[r2SCAN+rVV10] Y2IrI2 (space group P-3m1): density = 6.68 g/cm³, energy above competing phases = 70 meV/atom, cohesive energy = 5.05 eV/atom, states at Fermi level = 0.56 per eV per atom
[r2SCAN meta-GGA] Os4PtBe3 (space group P4/mmm): density = 17.36 g/cm³, energy above competing phases = 47 meV/atom, cohesive energy = 6.47 eV/atom, states at Fermi level = 0.49 per eV per atom
[r2SCAN+rVV10] vanadium(V) oxide (space group P4/n): density = 3.58 g/cm³, energy above competing phases = -63 meV/atom, cohesive energy = 5.95 eV/atom [measured: V2O5 (Pmmn): cohesive energy = 5.56 eV per atom; V2O5 (rhombic, Pmmn): density = 3.357 g/cm³ (291 K)]
[r2SCAN meta-GGA] PbTiF6 (space group R-3): density = 5.91 g/cm³, energy above competing phases = -27 meV/atom, cohesive energy = 4.88 eV/atom
[r2SCAN+rVV10] KLi5Se3 (space group P3m1): density = 3.01 g/cm³, energy above competing phases = 75 meV/atom, cohesive energy = 3.25 eV/atom
[r2SCAN+rVV10] PdCdAs (space group F-43m): density = 8.34 g/cm³, energy above competing phases = 126 meV/atom, cohesive energy = 3.18 eV/atom, states at Fermi level = 0.39 per eV per atom
[r2SCAN meta-GGA] ScPd5H4 (space group C2): density = 8.93 g/cm³, energy above competing phases = 40 meV/atom, cohesive energy = 3.75 eV/atom, states at Fermi level = 0.20 per eV per atom
[r2SCAN meta-GGA] Ca3ErGa2 (space group P2_1/m): density = 4.26 g/cm³, energy above competing phases = 31 meV/atom, states at Fermi level = 0.72 per eV per atom
[r2SCAN+rVV10] Sc2Ni2Sn (space group P4/mbm): density = 6.50 g/cm³, energy above competing phases = 9 meV/atom, cohesive energy = 4.95 eV/atom, states at Fermi level = 0.69 per eV per atom
[r2SCAN+D4] NbBr2F2 (space group Immm): density = 4.38 g/cm³, energy above competing phases = -17 meV/atom
[r2SCAN+rVV10] Y2Ga2I (space group P6_3/mmc): density = 6.06 g/cm³, energy above competing phases = 96 meV/atom, cohesive energy = 4.19 eV/atom, states at Fermi level = 0.37 per eV per atom
[DFT (PBEsol)] BaZnSb2 (space group P2_1/m): density = 6.38 g/cm³, states at Fermi level = 0.09 per eV per atom [measured: BaZnSb2 (SrZnBi2 type, I4/mmm): density = 6.12 g/cm³ (single crystal, X-ray density, X-ray diffraction)]